| formula | symmetry | system | method | bulk modulus [GPa] |
|---|---|---|---|---|
| CdLa₂Rh₃ | R3̄m | on the lattice of La2Rh3Zn | PBEsol | 161 |